DFT results

PBEsol run on TaMo₂ (No. 69), (100) surface, 9.5 Å slab finished: N(E) within ~0.2 eV of EF = 1.033 states/eV per atom
PBEsol run on SrSnP (No. 129), (100) surface, 10.8 Å slab finished: N(E) within ~0.2 eV of EF = 0.363 states/eV per atom
PBEsol run on TaW₂, thin film exposing the (001) face, around 14 Å thick, {110} surface in the parent cubic setting, substitutional Mo on the outermost W sites finished: N(E) within ~0.2 eV of EF = 0.625 states/eV per atom
PBE run on CaAg₂P₂ (No. 139), (100) surface, 6.3 Å slab (remark: doubtful) finished: N(E) within ~0.2 eV of EF = 0.495 states/eV per atom
LDA run on Ni (Fm-3m) finished: N(E) within ~0.2 eV of EF = 1.666 states/eV per atom, average Fermi velocity = 2.861 10⁵ m/s, spin polarisation near the Fermi level = -79.38 %, maximum local spin moment = 0.661 Bohr magnetons; vs experimental value: ordered moment 0.6 μB (fcc, for Ni, 0 K, neutron diffraction)
optB86b-vdW run on fluorite-type platinum dialuminide, (110) surface, 8.3 Å slab finished: N(E) within ~0.2 eV of EF = 0.440 states/eV per atom
PBE run on delafossite PdCoO₂, (11-20) surface, 7.0 Å slab finished: N(E) within ~0.2 eV of EF = 0.552 states/eV per atom
WC run on hcp metallic silver (No. 194), (0001) surface, 12.0 Å slab finished: N(E) within ~0.2 eV of EF = 0.292 states/eV per atom
rev-vdW-DF2 run on PbSnSe₃ (No. 160), two-dimensional crystal, 3 layers thick finished: N(E) within ~0.2 eV of EF = 0.312 states/eV per atom
PBE run on V2N (I41/amd), (110) surface, 7.0 Å film finished: N(E) within ~0.2 eV of EF = 0.939 states/eV per atom
PBE run on SrFe2As2 (I4/mmm), (101) surface, 7.4 Å film (remark: doubtful) finished: N(E) within ~0.2 eV of EF = 0.854 states/eV per atom
revPBE run on Ag₃In (No. 187), (11-20) surface, 7.7 Å slab (remark: doubtful) finished: N(E) within ~0.2 eV of EF = 0.303 states/eV per atom
PBE run on Fe2SSe (P4mm), sheet, 5 layers (remark: doubtful) finished: N(E) within ~0.2 eV of EF = 0.629 states/eV per atom
PBE+D4 run on Mg2ZnSi2 (P2/c), (001) surface, 13.3 Å film finished: N(E) within ~0.2 eV of EF = 0.194 states/eV per atom
r²SCAN run on TiNbMo₂ (No. 44), (010) surface, 8.9 Å slab finished: N(E) within ~0.2 eV of EF = 1.000 states/eV per atom
PW91 run on AgAl (No. 166), (10-11) surface, 10.2 Å slab (remark: doubtful) finished: N(E) within ~0.2 eV of EF = 0.293 states/eV per atom
r²SCAN run on MnB (manganese monoboride), thin film exposing the (001) face, ~8 Å thick, outermost Mn replaced by Cr finished: N(E) within ~0.2 eV of EF = 0.486 states/eV per atom, spin polarisation near the Fermi level = -7.52 %, maximum local spin moment = 2.460 Bohr magnetons
PBE+D3(BJ) run on 3R-tantalum disulphide, two-dimensional crystal, 1 layer thick finished: N(E) within ~0.2 eV of EF = 0.743 states/eV per atom
WC run on MoGeSi (No. 107), (110) surface, 9.1 Å slab finished: N(E) within ~0.2 eV of EF = 0.533 states/eV per atom
PBEsol run on Hf2TaC3 (I4/mmm) finished: N(E) within ~0.2 eV of EF = 0.220 states/eV per atom
PBEsol run on PtCu₂ (No. 139), (001) surface, 14.7 Å slab finished: N(E) within ~0.2 eV of EF = 0.403 states/eV per atom
PBEsol run on TiTaGe2Si2 (C2), (100) surface, 6.5 Å film finished: N(E) within ~0.2 eV of EF = 0.571 states/eV per atom
r²SCAN run on SrAg₂ (No. 74), (110) surface, 10.1 Å slab finished: N(E) within ~0.2 eV of EF = 0.410 states/eV per atom
PBE run on rock-salt LaAs (Fm-3m), (001) surface, 9.3 Å film (remark: doubtful) finished: N(E) within ~0.2 eV of EF = 0.051 states/eV per atom
PBEsol run on Pt₂Sn₃ (No. 194) finished: N(E) within ~0.2 eV of EF = 0.326 states/eV per atom
PBEsol run on TiVGe4 (F222), (110) surface, 8.6 Å film finished: N(E) within ~0.2 eV of EF = 0.633 states/eV per atom, spin polarisation near the Fermi level = 10.64 %, maximum local spin moment = 1.451 Bohr magnetons
LDA run on PdSn, thin film exposing the (010) face, ~8 Å thick, outermost Pd replaced by Pt finished: N(E) within ~0.2 eV of EF = 0.504 states/eV per atom
PBE run on CsRb (P4/mmm), (100) surface, 7.0 Å film finished: N(E) within ~0.2 eV of EF = 1.135 states/eV per atom
LDA run on HfVTe₄ (No. 10) finished: N(E) within ~0.2 eV of EF = 0.613 states/eV per atom, spin polarisation near the Fermi level = 63.59 %, maximum local spin moment = 1.300 Bohr magnetons
PBEsol run on ScNbGa2, (110) film, about 8 Å thick, with Hf for the outermost Nb finished: N(E) within ~0.2 eV of EF = 0.787 states/eV per atom
PBEsol run on FeCoSi₄ (No. 166), (11-20) surface, 3.8 Å slab (remark: doubtful) finished: N(E) within ~0.2 eV of EF = 0.795 states/eV per atom
r²SCAN run on Zr₂N (No. 136), (100) surface, 5.4 Å slab finished: N(E) within ~0.2 eV of EF = 1.137 states/eV per atom